r2SCAN on HSE06 geometries run on bixbyite indium oxide, substitutional Ni impurity at the In site, charge 0, spin 1/2, on the In site with 6 O at a mean 2.18 Å, about Ci symmetry, nucleus: In with 6 O at 2.12 to 2.24 Å, 3.79 Å from the atom with the most spin, mean of 2 alike finished: indium-115 quadrupole coupling constant eQV_zz/h = -129 MHz, spin density integrated over the atom's Voronoi cell = 0.001 electrons
hybrid DFT (HSE06) run on IGZO [P2/m], vacancy-N pair (V_O–N_O), Ga and Zn ordered in rows, charge 0, spin 1/2, on the O site with 2 Ga and 2 Zn at a mean 1.99 Å and the O site with 2 Ga and 2 Zn at a mean 2.03 Å, about C1 symmetry, nucleus: In with 6 O at 2.14 to 2.22 Å, 3.6 Å from the atom with the most spin (remark: this charge is never the stable one; the sign means little, as η is near 1) finished: indium-115 quadrupole coupling constant eQV_zz/h = 152 MHz, nuclear quadrupole coupling asymmetry η = 0.93